[HISS] Cs2RbMnO4 in Imm2, (100) surface, 6.3 Å film: maximum local spin moment = 1.695 μ_B